First-principles data

## MoCoGa [I4mm]
r2SCAN meta-GGA results
heat of formation: -0.07 eV per atom

## monoclinic HgAg$_{2}$Br$_{2}$I$_{2}$ [P2], neutral Br vacancy, 28-site supercell
HSE06 hybrid DFT results
remark: doubtful: the moment doesn't fit the electron count, so bands are partly filled on this k-mesh
computed max. energy gap near E$_{F}$: 0.767 eV
computed gap between the highest occupied and lowest unoccupied levels: 0.000 eV
net μ$_{spin}$ per cell: 0.750 μB
maximum atom-resolved spin moment: 0.208 μB

## tetragonal AlGa$_{5}$P$_{6}$ [P-4m2]
r2SCAN meta-GGA results
cell length a: 3.861 Å
unit-cell parameter c: 16.35 Å

## W2Co3Pt4 [C2/m]
r2SCAN meta-GGA results
remark: doubtful
heat of formation: -0.16 eV per atom

## (11-20) rhombohedral Co$_{2}$Fe$_{2}$Mn$_{3}$ surface [R3m], 3.6 Å slab
DFT (PBEsol) results
remark: doubtful
net magnetic moment μ: 1.52 μ_B/atom

## gamma-molybdenum monocarbide, Ni-for-Mo substitution, sublattice concentration 1/18
HSE06 hybrid DFT results
density of electronic states g(E) within roughly 0.4 eV on either side of the Fermi level: 0.213 states/eV per atom

## Ni5Cu3Au [Imm2]
DFT (PBEsol) results
computed band gap: 0.00 eV

## Pt3Au2Cu4 [C2/m]
HSE06 hybrid DFT results
computed band gap: 0.00 eV

## cubic Cu$_{4}$AgTi [F-43m], neutral Ti vacancy, 24-site supercell
r2SCAN meta-GGA results
density of electronic states g(E) within roughly 0.4 eV on either side of the Fermi level: 0.582 states/eV per atom

## trigonal SnZr$_{4}$Se$_{5}$Te$_{5}$ [P3m1], As-for-Te substitution (site 5 of 5), sublattice concentration 1/15
DFT-LDA results
remark: doubtful: it includes the strain energy of another functional's geometry
ΔE$_{sub}$: 1.17 eV

## monoclinic Ga$_{7}$P$_{4}$As$_{3}$ [Cm], neutral As-on-P antisite defect (site 2 of 4), 42-site supercell, all Δμ = 0 relative to the elemental phases
r2SCAN+D3(BJ) results
remark: doubtful: it includes the strain energy of another functional's geometry
formation enthalpy: 0.11 eV

## fergusonite lutetium niobate, P-for-O substitution (3-fold site), sublattice concentration 1/16
DFT (PBEsol) results
ΔE$_{sub}$: 7.55 eV

## hexagonal In$_{2}$RhY$_{6}$ [P-62m], neutral Xe in an interstitial position, 27-site supercell, all Δμ = 0 relative to the elemental phases
PET-OMat-S (machine-learned potential) results
remark: doubtful
formation enthalpy: 3.25 eV

## (010) monoclinic Nb$_{2}$AlTiC$_{4}$ surface [C2/m], 4.6 Å slab
r2SCAN+SOC results
density of electronic states g(E) within roughly 0.2 eV on either side of the Fermi level: 0.450 states/eV per atom

## monoclinic ordered Hf$_{0.8}$Zr$_{0.2}$Se$_{1.6}$Te$_{0.4}$ [Cm]
HSE03 results
computed band gap: 0.22 eV

## triclinic Pb$_{5}$MgS$_{2}$Se$_{4}$ [P-1], neutral Se-on-Pb antisite defect (next to 2 S and 4 Se), 36-site supercell, all Δμ = 0 relative to the elemental phases
MACE-MPA-0 (machine-learned potential) results
formation enthalpy: 1.85 eV

## orthorhombic CoW$_{3}$B$_{3}$ [Cmcm], Nb-for-W substitution (15-fold site), sublattice concentration 1/18
r2SCAN meta-GGA results
density of electronic states g(E) within roughly 0.4 eV on either side of the Fermi level: 0.419 states/eV per atom

## Ga3B2P5 [R3m], neutral B vacancy (site 2 of 2), 30-atom cell, from the pure elements
r2SCAN meta-GGA results
formation enthalpy: 2.18 eV

## willemite-II silicon nitride [I-43d]
r2SCAN meta-GGA results
cell length a: 6.442 Å

## orthorhombic MoTi$_{3}$Si$_{4}$ [Pmmm], neutral Mo vacancy, 32-site supercell, all Δμ = 0 relative to the elemental phases
optPBE-vdW results
remark: doubtful: it includes the strain energy of another functional's geometry
formation enthalpy: 0.74 eV

## PtPdNi6 [P4/mmm], In substituting for Pd, 1 in 4
optPBE-vdW results
remark: doubtful: it includes the strain energy of another functional's geometry
ΔE$_{sub}$: -0.15 eV

## Pb6Sn4S6Te3Se [Cm]
r2SCAN meta-GGA results
remark: doubtful: the gap is so narrow that the bands may be inverted
hole effective mass (harmonic mean over directions): 0.083 mₑ

## (100) tetragonal OsLaGe$_{3}$ surface [I4mm], 4.4 Å slab
r2SCAN meta-GGA results
density of electronic states g(E) within roughly 0.2 eV on either side of the Fermi level: 0.498 states/eV per atom

## (010) monoclinic Tl$_{2}$Li$_{3}$Br$_{5}$ surface [C2/m], 4.2 Å slab
r2SCAN+SOC results
remark: doubtful: it includes the strain energy of another functional's geometry
E$_{surf}$: 0.17 J/m²